- Ag2GeWO6 (No. 148): TASK theoretical band gap 2.59 eV
- selenium(IV) oxide (No. 19): r²SCAN density 4.03 g/cm³, energy above competing phases 21 meV/atom, cohesive energy 3.42 eV/atom [experimental value: SeO2 (selenolite, tetragonal, P42/mbc): density 4.161 g/cm³ (299 K, X-ray diffraction)]